DFT results

Q: What does r2SCAN on r2SCAN+rVV10 geometries give for a surface O atom (bonded to Ga, and to Mo of the adsorbate; 1.0 Å above the adsorbate-free surface's top heavy atom) beside reacted MoF6 (split into F4Mo (on Ga and O) and 2 × F (on Ga)) on pristine β-Ga2O3(010) (adsorbate coverage of 0.73 per nm²) (remark: the surface is metastable, as it has a lower form; other products may be lower)?
A: The net Bader charge of the oxygen atom in the ground state is -0.93 e.

Q: What does PBEsol on HSE06 geometries give for W on Hf's site next to interstitial H in HfZrO4 in Pc (polar orthorhombic phase, Hf and Zr in alternate (001) planes, charge -2, spin 1/2, about C1 symmetry, nucleus: Zr with 7 O at 2.03 to 2.35 Å, 3.76 Å from the atom with the most spin)?
A: The net spin within the atom's Voronoi cell is 0.006 electrons.

Task: estimate the hybrid DFT (HSE06) result for Ta on Sn's site next to Zn on Sn's site in rutile SnO2 in P42/mnm (charge 0, spin 1/2, about Cs symmetry, nucleus: O with 2 Sn at 2.14 to 2.17 Å and 1 Zn at 2.27 Å, with the most spin).
Answer: a_iso(¹⁷O) -51.2 MHz, anisotropic ¹⁷O hyperfine coupling constant b (A∥ = a + 2b) -133 MHz, e²qQ/h for ¹⁷O -14.0 MHz, asymmetry parameter of the electric-field-gradient (EFG) tensor 0.37, net spin within the atom's Voronoi cell 0.921 electrons and s contribution to the site's PAW-sphere spin magnetisation 0.013 electrons

Task: estimate the vdW-DF2 result for WF6 adsorbed at the bare WC(0001) surface terminated by W atoms (coverage 1.14 per nm², reacted: split into WF4 (on W) and 2 × F (on W), 2 W-F bonds opened) (remark: the same calculation in r2SCAN+rVV10 missed its lab check; other products may be lower).
Answer: reactive adsorption energy relative to the gas-phase molecule (negative = exothermic) -2.71 eV

Q: What does RPBE//r2SCAN+rVV10 give for the ligand transfer F* + BBr3 → Br* + BFBr2, which hands Br to a top Zn atom (originally bonded to 5 F) on (110) ZnF2 surface (surface unit cell of 1.65 nm²) (remark: not checked against measurements; the product has a lower form)?
A: The ΔE_rxn from the most strongly bound state found to the separated products is 0.14 eV.

Task: estimate the HSE06-D3(BJ) on r2SCAN+rVV10 geometries result for one Cl atom on free-standing graphene with a six-atom hole (one ring) whose 6 rim atoms each carry one H (remark: r2SCAN+rVV10 missed the one such barrier measured; partly strain, at r2SCAN+rVV10's lattice constant).
Answer: transition-state energy for passing through, relative to an adatom on the pristine sheet 0.88 eV

Task: estimate the DFT (r2SCAN) result for a Ga dangling bond (backed by three N) with added H near the interface of SiO2 on GaN(1-100) (0.7 Å into the GaN from interface 2) (remark: one site in one model; a lower structure may be missing; not checked against measurements).
Answer: reaction energy ΔE of passivation by atom exchange with H2 molecules, for a Fermi level in the middle of the GaN band gap (ΔE < 0 if exothermic) 0.07 eV

Q: What does HSE06 on r2SCAN geometries give for a Ga atom (bonded to 5 O; 3.35 Å from the defect) at an O vacancy holding two H (charge 0; as two H on metals; the missing O was bonded to 2 In, 1 Ga and 1 Zn; nearest metals Zn at 1.7 Å, Ga at 2.0 Å, In at 2.8 Å, In at 2.8 Å and In at 3.2 Å) in amorphous oxide with a metal composition of In:Ga:Zn = 3:2:1 (remark: such values missed their lab check; a learned potential made the glass; includes a lasting rearrangement of the glass)?
A: The ⁷¹Ga NMR quadrupolar coupling parameter C_Q is 16.1 MHz.

Q: What does HSE06 on r2SCAN+rVV10 geometries give for a PbSnSSe monolayer of the SnS structure type whose top side carries Sn and S and whose bottom side carries Pb and Se (relaxed from a polar start) (remark: not checked against measurements; another form is lower than the polar one)?
A: The valence band maximum relative to the vacuum above, at 0.80 of the way from Γ to X is -5.176 eV.

Q: What does r2SCAN+rVV10 give for the ligand transfer F* + CH3OH → OCH3* + HF, which hands OCH3 to a top Li atom (originally bonded to 5 F) on (100) LiF surface (surface unit cell of 1.18 nm²) (remark: the saddle may be that of another motion)?
A: The ΔZPE of activation from the adsorbed state is 0.02 eV and the ZPE correction to ETS (referenced to separated reactants) is 0.04 eV.

Q: What does LAK + Landauer transport give for the fcc Ag(111) / bcc W(110) junction (listed from the bottom up, matched at 14:15 surface cells, strained by up to 1.6%, close-packed rows parallel) (remark: the same calculation in r2SCAN missed its lab check; an idealized interface)?
A: The RA is 4.19 fΩ m², the mean electron reflection probability for incidence from the lower Ag is 78.9 %, the electron reflection coefficient R (mean), top W side incidence is 74.6 % and the G/A (Landauer) is 0.1831 ×10¹⁵ S/m².

Task: estimate the PBEsol on HSE06 geometries result for C(O)–F(O) in α-Al2O3 in No. 167 (charge +1, spin 1, about C1 symmetry, nucleus: Al with 5 O at 1.85 to 1.99 Å and 1 C at 1.97 Å, 1.97 Å from the atom with the most spin) (remark: the ground state is unsure).
Answer: ²⁷Al quadrupolar coupling constant -7.97 MHz and net spin within the atom's Voronoi cell 0.038 electrons

Task: estimate the rev-vdW-DF2 result for a 6-layer stack of WSe2 in AbA BcB CaC BcB CaC AbA stacking (sites lettered from the bottom, anions in capitals) (remark: not checked against measurements).
Answer: lattice parameter fixed to that of the isolated monolayer 3.299 Å, potential step (top vacuum minus bottom vacuum) -160.5 mV and out-of-plane 2D polarisation (positive upwards) -1.421 pC/m

Task: estimate the ωB97X-D3(BJ) result for the reactant complex of the gas-phase abstraction Al(CH3CH(CH3)O)(CH3)2 + F → Al(CH3C(CH3)O)(CH3)2 + HF (doublet).
Answer: r(C–H) of the scissile bond 1.11 Å, carbon-hydrogen bond order from Mayer analysis for the bond that the reaction breaks 0.93, distance between the F and H atoms that become bonded in the reaction 3.40 Å and F-H Mayer bond order (bond formed by the reaction) 0.00

Q: What does HSE06 on r2SCAN+rVV10 geometries give for polar orthorhombic (Pca21) HfO2 with Al on 6.25% of the cation sites and W on 3.12% of the cation sites (stress-free, one quasi-random Hf29Al2WO64 cell, uniform polarization reversal with the polar and spacer layers swapping roles)?
A: The theoretical band gap Eg (at the transition state) is 4.29 eV.

Q: What does PBE0-D3(BJ) on r2SCAN+rVV10 geometries give for the reaction Si-O + CH3OH → Si-OCH3 + H-O of one molecule with one Si-O bond in vitreous HfSiO4 (at one 1.6 Å bond chosen for a low-energy saddle point, where the Si under attack has 4 O neighbours and the leaving O has 1 Si and 1 Hf, its other bond lying at 151° to this one) (remark: not checked against measurements; a learned potential made the glass; other bonds change too; the search is unsure in glasses with a metal)?
A: The insertion energy of the intact molecule from the gas phase to a site beside the bond in the empty glass is -1.02 eV.